harmonic transition-state theory on RPBE//rev-vdW-DF2 gives MoOF$_4$(ads) → MoF$_4$(ads) + O(ads) on Mo(110) at an O precoverage of 10.7 nm⁻² (periodic surface cell of 1.12 square nanometres) (remark: the layer has a lower arrangement that the search missed; the layer rearranges into a higher form than its reference, and a lower one may exist; may be too fast, as any rise to the separated fragments isn't counted) a common logarithm of the reaction probability per surface collision from the gas phase at 300 °C, layer blocking not included of -16.4.
harmonic transition-state theory on RPBE//rev-vdW-DF2 predicts that the bond-breaking step RhCl(PF3)2* → Rh(PF3)2* + Cl* on boron-precovered rhodium (111), 23.5 B nm⁻² (1.57 nm² cell) (remark: the layer has a lower arrangement that the search missed; the surface itself rearranges; the search may have missed a lower arrangement of the layer; no saddle, and the path may rise further; may be too fast, as any rise to the separated fragments isn't counted) has a base-10 logarithm of the reactive sticking coefficient at 300 °C of 0.0.
harmonic transition-state theory on r²SCAN+rVV10//rev-vdW-DF2 gives CH$_3$CH$_2$I(ads) → CH$_3$CHI(ads) + H(ads) on Ru(0001) with 1.3 nm⁻² of preadsorbed 2,3-dimethylbutadiene (1.59 nm² cell, dmbd: 2,3-dimethylbutadiene) (remark: the same calculation in rev-vdW-DF2 missed its lab check on clean surfaces' barriers; any barrier to entering the layer is left out; only an estimate, as no saddle converged; further bonds break past the saddle) a common logarithm of the reaction probability per surface collision from the gas phase at 300 °C, layer blocking not included of -2.1.
harmonic transition-state theory on optB88-vdW//rev-vdW-DF2 predicts that the bond-breaking step CH$_3$CH(CH$_3$)OH* → CH$_3$CH(CH$_2$)OH* + hydrogen adatom on iridium (111) with a preadsorbed CH$_2$CHCH$_2$ density of 2.9 nm⁻² (periodic surface cell of 1.03 square nanometres) (remark: the same calculation in rev-vdW-DF2 missed its lab check on clean surfaces' barriers; the layer rearranges into a higher form than its reference, and a lower one may exist; any barrier to entering the layer is left out; may be too fast, as any rise to the separated fragments isn't counted) has a common logarithm of the reaction probability per surface collision from the gas phase at 300 °C, layer blocking not included of -7.6.